[band alignment in G0W0 (on r2SCAN's bands)] TmMgScCS2 (P3m1), (01-12) surface, against: TiO2 (remark: 4f levels left out): barrier for holes from rutile TiO2 by G0W0 = -3.28 eV, limiting barrier from rutile TiO2 by G0W0 = -3.28 eV